Simulation summary

[r²SCAN+rVV10] Fe(110) on Pd-terminated PdCoO2(0001): separation work = 5.56 J m-2, work of adhesion (limited to the metal's work of cohesion) = 5.56 J m-2, interfacial distance = 2.10 Å
[r²SCAN+rVV10] Fm-3m ScSe(100) on P4/mmm Ba2Nb5O9(001): ideal work of separation (W_sep) = 1.20 J m-2, shortest nearest-neighbour distance across the interface = 2.14 Å, contact potential = 0.43 eV